disodium hexachloropalladate, atomically thin sheet
functional: HSEsol
ionization energy: 8.9 eV